{"compound": "HfPTe", "space_group": "Immm", "system": "(010) surface, 11.1 Å film", "method": "PBEsol", "DOS near EF (about ±0.2 eV) [states/eV per atom]": 0.087}
{"compound": "Hf₃Zr₃IrSb₂", "space_group": "P31m, trigonal", "system": "Mn-on-Zr substitution, 1 in every 9 substituted", "method": "PBEsol+DMFT", "largest long-lived d-shell local moment in the paramagnetic state [μ_B]": 3.731, "largest instantaneous d-shell moment m_inst [μ_B]": 3.847}
{"compound": "Cs₃GaF₆", "space_group": "R-3, rhombohedral", "system": "(11-20)-oriented surface, 13.4 Å thick film", "method": "HSE06", "ionization energy [eV]": 8.18}
{"compound": "Li₃As", "space_group": "P6₃/mmc, hexagonal", "system": "(0001)-oriented surface, 11.7 Å thick film", "method": "HSE06", "calculated band gap [eV]": 1.65}
{"compound": "Na₂Ta₂SeS₃", "space_group": "P3m1, trigonal", "method": "PBEsol", "elastic Debye temperature θD [K]": 351.1}
{"compound": "Ag₄Zn₃", "space_group": "I4/mmm, tetragonal", "system": "(100)-oriented surface, 7.6 Å thick film", "method": "r²SCAN", "DOS near EF (about ±0.2 eV) [states/eV per atom]": 0.316}
{"compound": "La₂Ir₂Pt₂P₃", "space_group": "I-4m2, tetragonal", "method": "PBEsol", "calculated band gap [eV]": 0.00}
{"compound": "RbAuBr4", "space_group": "P21/c", "system": "(001) surface, 8.7 Å film", "method": "r²SCAN", "electron affinity [eV]": 5.29}
{"compound": "Mn₃Ge", "space_group": "I4/mmm, tetragonal", "system": "neutral Mn-on-Ge antisite, 32-atom host supercell, Mn-rich regime", "method": "optPBE-vdW", "remark": "doubtful: it includes the strain energy of another functional's geometry", "defect formation enthalpy ΔHf [eV]": 0.03}
{"compound": "Sc₅Co₂As", "space_group": "Fmmm, orthorhombic", "method": "PBEsol", "DOS near EF (about ±0.4 eV) [states/eV per atom]": 1.020}
{"compound": "V5As3", "space_group": "C2/c", "system": "Ge substituting for As (next to 2 As and 8 V), 1 in 12", "method": "r²SCAN", "substitutional energy [eV]": -0.22}
{"compound": "C14 TiCr2", "space_group": "P63/mmc", "system": "(10-10) surface, 4.2 Å film", "method": "r²SCAN", "DOS near EF (about ±0.2 eV) [states/eV per atom]": 1.321}
{"compound": "Ti₃TaC", "space_group": "C2/m, monoclinic", "system": "neutral C monovacancy, simulation box of 30 atoms", "method": "PBEsol", "DOS near EF (about ±0.4 eV) [states/eV per atom]": 1.061}
{"compound": "AuAg₄", "space_group": "I4/m, tetragonal", "system": "(110)-oriented surface, 13.6 Å thick film", "method": "r²SCAN", "workfunction [eV]": 4.09}
{"compound": "K2CdSnS4", "space_group": "I-4", "method": "r²SCAN", "E_form [eV atom⁻¹]": -1.04}
{"compound": "WMoS₃Te", "space_group": "R3m, rhombohedral", "system": "neutral S monovacancy (site 3 of 3), simulation box of 24 atoms", "method": "r²SCAN+rVV10", "average outward displacement of the defect's nearest neighbors [angstrom]": -0.044, "greatest distance moved by any host atom [angstrom]": 0.044}